- diffusion of the B interstitial or interstitialcy along the Σ5 (210)[001] symmetric tilt grain boundary in diamond-cubic Si, in the 0 charge state: HSE (remark: not checked against measurements) segregation energy from the same defect in bulk Si (negative if bound) -1.19 eV